Computed values

formula; space group; functional; theoretical density [g/cm3]; E_hull (compound itself excluded from the hull) [meV atom⁻¹]; atomization energy per atom [eV/atom]
Li3AlTiO5; Pna21; DFT (r2SCAN); 2.75; 47; 5.58